DFT results

Within r2SCAN+rVV10, AuC2N2Na (R-3) is found to have a calculated band gap of 1.5 eV. CuPRh (P-62m) was studied in r2SCAN+rVV10, where its calculated band gap equals 0.0 eV.